Formula & Space group & System & measured & Theory & Remark & top zone-centre optical mode [1/cm] \\
\hline
zinc-blende BeO & - & -1.5% biaxial strain in the (001) plane & unstrained BeO (bromellite, P63mc): highest zone-centre phonon 1097 cm⁻¹ (Raman) & PBEsol & without LO-TO splitting & 741 \\
RbNaCdSnS4 & I-4 & - & - & PET-OMAD-S (machine-learned potential) & without LO-TO splitting & 352 \\
tetragonal AgPdLu₂ & P4/mmm & - & - & r2SCAN & without LO-TO splitting & 129 \\
orthorhombic ZnCsI₃ & Cmc2₁ & at 3 GPa & - & PBEsol & without LO-TO splitting & 210 \\
In2Al5As6Sb & R3m & -2.25% biaxial strain in the (0001) plane & - & MACE-MPA-0+D3(BJ) (machine-learned potential) & without LO-TO splitting & 366 \\
tetragonal ordered PbS₀.₇₅Se₀.₂₅ & P4/mmm & - & - & PBEsol & without LO-TO splitting & 205 \\
tetragonal AlGa₂ZnBa & I4̄m2 & +2% uniaxial strain along [001] & - & PBEsol & without LO-TO splitting & 249 \\
In3BP4 & P-4m2 & - & - & r2SCAN & without LO-TO splitting & 597 \\